Calculated properties

[SevenNet-l3i5 (machine-learned potential)] SiGe (P21/m): volume = 22.0 A^3/atom
[PBEsol] Mo3Ta (Immm, no. 71): volume = 15.8 A^3/atom